First-principles data

Formula	System	Theory	Remark	Infrared intensity (per cell, summed over both in-plane directions) [km/mol]
amorphous SiO2 with 4.1 OH per nm²	band of the umbrella of CH3 bonded to O (one mode per cell) at the reacting site after the step O-H* + SiMe3(OMe) → O-SiMe2(OMe)* + CH4, 1.5 nm² cell	DFT (PBEsol)	not checked against measurements; one small patch, and a learned potential made the glass; the product may have lower forms; rough, from few k-points	0.6